Q: What does DFT-PBEsol give for orthorhombic PdPt5Ge3 (space group Amm2)?
A: The average DOS within approximately ±0.4 eV of the Fermi level is 0.231 states/eV per atom, the G_Hill is 41.11 GPa, the Hill-averaged Young's modulus is 115.7 GPa, the highest Γ-point phonon frequency of the simulation cell is 252.3 1/cm, the polycrystalline Poisson's ratio ν (Hill average) is 0.407 and the speed of sound (longitudinal, polycrystalline) is 4.070 km/s.

Task: estimate the PET-OMAD-S (machine-learned potential) result for the (11-20) facet of rhombohedral V3Ru3Ga2 (space group R3m) (thickness t = 8.4 Å).
Answer: surface energy σ 2.32 J m-2

Task: estimate the r2SCAN+rVV10+SOC result for Si(Al) in cubic NbRu2Al (space group Fm-3m) (1 of 8 replaced).
Answer: average DOS within approximately ±0.4 eV of the Fermi level 0.277 states/eV per atom

Q: What does DFT-PBEsol give for Na2MnBr2Cl2 (space group Pmm2) (remark: doubtful)?
A: The CBM effective mass is 2.21 m0.

Task: estimate the DFT-HSE06 result for rhombohedral CrWN2 (space group R3m) (remark: not the ground state).
Answer: calculated bandgap energy 0.00 eV

Task: estimate the DSH result for a neutral Ga-on-Sb antisite in Ga5As4Sb (space group I-4) (40-atom cell) (remark: doubtful).
Answer: net spin magnetic moment per cell 2 μ_B

Q: What does r2SCAN+rVV10 give for the (010) facet of monoclinic ordered In0.4Al0.6As (space group Cm) (thickness t = 6.2 Å)?
A: The calculated min. direct gap is 1.009 eV.

Task: estimate the PET-MAD-S 1.6+D3(BJ) (machine-learned potential) result for the (11-20) facet of trigonal FrK2H3 (space group P-3m1) (thickness t = 6.2 Å).
Answer: surface energy σ 0.32 J m-2

Q: What does HSEsol give for cubic In4Sn4BiSb3 (space group P-43m) (remark: doubtful)?
A: The average DOS within approximately ±0.4 eV of the Fermi level is 0.235 states/eV per atom.

Q: What does PET-OMat-S (machine-learned potential) give for Ni(Zn) in hexagonal Nb2ZnAl3 (space group P63/mmc) (1 of 6 replaced)?
A: The ΔE_sub is -1.37 eV.

Q: What does r2SCAN-L give for neutral Pd(La) in hexagonal La3IrPd2Sn3 (space group P-62m) (27-atom simulation cell, with respect to the elemental phases) (remark: doubtful: it includes the strain energy of another functional's geometry)?
A: The defect formation enthalpy ΔHf is 2.69 eV.

Task: estimate the r2SCAN+D3(BJ) result for rhombohedral HfSnPtSe6 (space group R3).
Answer: formation energy per atom -0.75 eV per atom

Task: estimate the DFT-PBEsol result for a film, in (11-20) orientation, of FePt2Au (~8 Å thick).
Answer: magnetic moment 0.94 μB per atom

Q: What does r2SCAN+D4 give for neutral Va(Al) (site 5 of 6) in trigonal Al6PAs3Sb2 (space group P3m1) (48-atom host supercell) (remark: doubtful)?
A: The net spin magnetic moment per cell is 0.333 μ_B and the largest atomic spin magnetic moment is 0.070 μ_B.

Task: estimate the r2SCAN+D3(BJ)-ATM+SOC result for a sheet of Mo3S2Se3Te (space group Cm) (1 layer).
Answer: energy of cleavage 0.34 J m-2

Q: What does DFT-r2SCAN give for Pd substituting for Cu in Nb5Cu4Si4 (space group I4/m) (1 in 12)?
A: The ΔE_sub is -0.40 eV.

Task: estimate the DFT-HSE06 result for monoclinic VFeMo6B8 (space group Cm).
Answer: average DOS within approximately ±0.4 eV of the Fermi level 0.338 states/eV per atom, degree of spin polarisation around EF -5.71 % and largest atomic spin magnetic moment 3.117 μ_B

Task: estimate the DFT-HSE06 result for VTaO4 (space group P21/c).
Answer: lattice parameter a 5.578 Å, lattice constant b 4.679 Å, c 5.575 Å, crystallographic density Dx 7.397 g/cm³, average nearest-neighbour interatomic distance 1.975 Å and cell angle beta (conventional cell) 114.1 degrees

Task: estimate the MACE-MPA-0 (machine-learned potential) result for Y2Mn2Ga2B (space group C2/m).
Answer: formation energy per atom -0.40 eV per atom

Task: estimate the r2SCAN+rVV10 result for Cu substituting for Zn in ZnCrPO5 (space group P-1) (1 in 4).
Answer: net spin magnetic moment per cell 1 μ_B and largest atomic spin magnetic moment 2.474 μ_B

Task: estimate the DFT (LDA) result for orthorhombic Cu4In4Se5S3 (space group Imm2).
Answer: reflectance at 589 nm 28.19 %, RI at 589 nm 2.905, extinction coefficient κ (λ = 589 nm) 0.967, RI at 193 nm 1.950 and extinction coefficient κ (λ = 193 nm) 1.868

Task: estimate the CAM-B3LYP result for neutral O(i) in hexagonal LuH3 (24-atom host supercell).
Answer: calculated largest spacing between adjacent energy levels near the Fermi level 4.526 eV and calculated HOMO-LUMO energy gap ΔEHL 4.526 eV

Q: What does rigid-ion Morse (force field) give for monoclinic ZrTi3Si4O16 (space group C2) (remark: doubtful: it relaxed to a cell whose proportions differ from the given one's by over 8%)?
A: The bulk modulus K is 139 GPa.

Task: estimate the HISS result for orthorhombic Sr5Bi3O (space group Fmmm) (remark: doubtful: the average over energy may be far from the value at the Fermi level itself, and can even change the other way).
Answer: average DOS within approximately ±0.4 eV of the Fermi level 0.244 states/eV per atom

Q: What does DFT-PBEsol give for the (010) facet of orthorhombic TiIr (space group Cmcm) (thickness t = 4.1 Å)?
A: The E_vac − EF is 4.40 eV.

Task: estimate the DFT-r2SCAN result for Re(Mn) (site 1 of 2) in tetragonal MgMn5O8 (space group I-4m2) (1 of 10 replaced) (remark: not the ground state; doubtful).
Answer: lattice parameter a 5.876 Å, c 9.120 Å and change in average atomic volume 1.182 %

Task: estimate the DFT-PBEsol result for Cd substituting for Ga in LaPdGaAl (space group R3m) (1 in 8).
Answer: ΔE_sub 1.03 eV

Task: estimate the PET-OMat-S (machine-learned potential) result for trigonal CsPbBiCl6 (space group P312).
Answer: elastic stiffness c44 4.88 GPa, polycrystalline Poisson's ratio ν (Hill average) 0.329, speed of sound (longitudinal, polycrystalline) 2.192 km/s, shear sound speed (polycrystalline) 1.107 km/s and ΘD (elastic) 107.4 K

Task: estimate the DFT-r2SCAN result for neutral Va(Zn) (next to 4 Te) in trigonal Cd4Zn4S5Te3 (space group P3m1) (48-atom simulation cell, with respect to the elemental phases).
Answer: defect formation enthalpy ΔHf 1.91 eV

Task: estimate the r2SCAN+rVV10 result for the (110) facet of tetragonal Nb8Ni (space group I4/mmm) (thickness t = 13.5 Å).
Answer: average DOS within approximately ±0.2 eV of the Fermi level 1.111 states/eV per atom

Task: estimate the DFT (LDA) result for a neutral Cu vacancy in Ca2Cu3Ge (space group P63/mmc) (36-atom cell, from the pure elements) (remark: doubtful: it includes the strain energy of another functional's geometry).
Answer: defect formation enthalpy ΔHf 1.02 eV

Task: estimate the rev-vdW-DF2 result for the (100) facet of tetragonal LaNbMnGe2 (space group I-4m2) (thickness t = 8.1 Å).
Answer: average DOS within approximately ±0.2 eV of the Fermi level 0.817 states/eV per atom, degree of spin polarisation around EF 4.21 % and largest atomic spin magnetic moment 3.002 μ_B